{"formula": "GaN(0001), with NH2 on three in four of the top Ga atoms and NH3 on the rest, after adsorbing 5.7 HCl per nm²", "case": "removal of one surface atom as GaCl3(g), 1.05 nm² cell", "xc": "RPBE//r²SCAN+rVV10", "remark": "not checked against measurements; a rebuilt layer, which a real surface needn't reach; an upper bound; the polar slab has an unscreened field", "energy cost of removal at the easiest site found, with any ligands abstracted from the surface [eV]": 1.12}